When tetragonal SrC<sub>2</sub> (under uniaxial strain of +2% in the [001] direction) is calculated with GGA-PBE, the mean transverse strain is -0.294 %.
We ran r2SCAN meta-GGA on ordered Sn<sub>0.25</sub>Si<sub>0.625</sub>Ge<sub>0.125</sub> [P3m1] (under uniaxial strain of -1% in the [11-20] direction) and found that its mean transverse strain is 0.201 %.
When Fe<sub>2</sub>PtNi<sub>5</sub> [P4/mmm] (under uniaxial strain of +0.5% in the [001] direction) is calculated with GGA-PBEsol, the mean transverse strain is -0.180 %.
We ran GGA-PBE on Al<sub>4</sub>As<sub>3</sub>PO<sub>16</sub> [I-4] (under uniaxial strain of -1.5% in the [001] direction) and found that its mean transverse strain is 0.565 %.
We ran rev-vdW-DF2 on BN [P-6m2] (-3% uniaxial strain along [11-20]) and found that its mean transverse strain is 0.292 %.
When ordered Mg<sub>0.25</sub>Zn<sub>0.75</sub>S<sub>0.75</sub>Se<sub>0.25</sub> [R3m] (under uniaxial strain of +1% in the [1-100] direction) is calculated with GGA-PBEsol, the mean transverse strain is -0.305 %.
When ReMo$_{3}$S$_{5}$Se$_{3}$ [P3m1] (+1.2% [11$\bar{2}$0] uniaxial strain) is calculated with r2SCAN+D3(BJ), the mean transverse strain is -0.272 %.
When HfCoNiSi<sub>2</sub> [I-4m2] (under uniaxial strain of -3% in the [001] direction) is calculated with GGA-PBE, the mean transverse strain is 1.177 %.
When hexagonal Ta<sub>2</sub>N [P-31m] (under uniaxial strain of +2.4% in the [0001] direction) is calculated with GGA-PBE, the mean transverse strain is -0.744 %.
We ran r2SCAN meta-GGA on Si<sub>5</sub>CGe<sub>4</sub> [R3m] (under uniaxial strain of -1% in the [0001] direction) and found that its mean transverse strain is 0.174 %.
We ran GGA-PBEsol on tetragonal WO<sub>3</sub> [P4/nmm] (under uniaxial strain of +2% in the [110] direction) and found that its mean transverse strain is -0.329 %.
We ran GGA-PBEsol on ordered Mg<sub>0.5</sub>Zn<sub>0.5</sub>O [P3m1] (under uniaxial strain of -1% in the [0001] direction) and found that its mean transverse strain is 0.320 %.
When LaLuAl<sub>2</sub>O<sub>6</sub> [I-42m] (under uniaxial strain of -2% in the [110] direction) is calculated with GGA-PBE, the mean transverse strain is 0.538 %.
We ran GGA-PBEsol on akimotoite (MgSiO3) [R-3] (+2% uniaxial strain along [0001]) and found that its mean transverse strain is -0.244 %.
We ran GGA-PBEsol on Ge<sub>3</sub>Si<sub>11</sub> [R3m] (under uniaxial strain of +0.5% in the [0001] direction) and found that its mean transverse strain is -0.085 %.
We ran rev-vdW-DF2 on Ge2BiSbS5 [R3m] (+0.8% uniaxial strain along [0001]) and found that its mean transverse strain is -0.155 %.
We ran GGA-PBEsol on 15R-ZnS [R3m] (under uniaxial strain of -2.4% in the [11-20] direction) and found that its mean transverse strain is 0.707 %.
We ran GGA-PBEsol on GdNi<sub>5</sub> [P6/mmm] (under uniaxial strain of -1.5% in the [11-20] direction) and found that its mean transverse strain is 0.458 %.
When IrO2 [P42/mnm] (-4.5% uniaxial strain along [001]) is calculated with GGA-PBEsol, the mean transverse strain is 1.796 %.
We ran GGA-PBE on ordered Ba<sub>0.5</sub>Sr<sub>0.5</sub>TiO<sub>3</sub> [P4/mmm] (under uniaxial strain of +0.75% in the [001] direction) and found that its mean transverse strain is -0.185 %.
We ran GGA-PBEsol on Li2MgMn3O8 [R-3m] (-2.4% uniaxial strain along [0001]) and found that its mean transverse strain is 0.441 %.
We ran r2SCAN meta-GGA on TiSi<sub>3</sub>O<sub>8</sub> [P-4m2] (under uniaxial strain of -1% in the [001] direction) and found that its mean transverse strain is 0.426 %.
When K<sub>2</sub>GeF<sub>6</sub> [P-3m1] (under uniaxial strain of +1% in the [0001] direction) is calculated with GGA-PBEsol, the mean transverse strain is -0.159 %.
We ran GGA-PBEsol on WNbAl10 [P312] (-3% uniaxial strain along [0001]) and found that its mean transverse strain is 0.780 %.